Calculated properties

crystal & symmetry & system & method & remark & result \\
\hline
potassium tantalum niobium oxide K₄Ta₃NbO₁₂ & Im3̄m, cubic & (111)-plane biaxial strain: -1% & MACE-MPA-0 (machine-learned potential) & - & volume 13 Å³/atom \\
magnesium titanium oxide Mg₂TiO₄ & Imma, orthorhombic & (010)-plane biaxial strain: -0.8% & PET-OMAD-S (machine-learned potential) & - & energy relative to the unstrained cell 1.275 meV/atom; mean in-plane stress, positive in tension -2.354 GPa \\
Pb₅SnS₃Te₃ & P3m1, trigonal & -1.2% [0001] uniaxial strain & DFT-PBEsol & doubtful: the gap is so narrow that the bands may be inverted & hole mass (harmonic mean over directions) 0.094 m_e \\
YAlCO & R3̄m, rhombohedral & - & B1WC & - & calculated band gap 1.4 eV \\
HgZnTe2 & P63mc & - & PET-OMAD-S (machine-learned potential) & - & elastic constant C44 13.92 GPa; Poisson's ratio (Hill average) 0.346; longitudinal speed of sound in a polycrystal 3.028 km/s; transverse speed of sound in a polycrystal 1.468 km/s; elastic Debye temperature 156.0 K \\
Mn3Sn2O2 & R-3m & - & DFT-PBEsol & - & volume 14 Å³/atom \\
CdHg₃STe₃ & Amm2, orthorhombic & - & N12 & - & formation energy -0.2 eV/atom \\
Pd-Bi compound Pd₃Bi & I4/mmm, tetragonal & - & DFT-PBEsol & - & formation energy -0.2 eV/atom \\